Computed values

formula  symmetry  lab value  functional  energy of formation [eV per atom]
rhombohedral B13P2  R-3m  formation enthalpy -167 kJ/mol (298 K)  LDA  0.10